Simulation summary

Compound  System  Functional  Remark  Lattice thermal conductivity κ$_{L}$ at 300 K including only the force-constant perturbation of the defect [W m-1 K-1]
β-SiC  Ni-for-Si substitution (Ni$_\text{Si}$), defect density 1e20 cm-3, -1 charge state, 3 unpaired spins, electron-phonon scattering not included  PBEsol (partly with r2SCAN force constants) + T-matrix and Boltzmann transport  the same calculation in r2SCAN missed its lab check on dopants that give free carriers; the defect's scattering is probably a little low; leaves out scattering by the defect's spin or reorientation; may not be converged in the phonon mesh; from a small supercell, whose images affect the defect strongly  324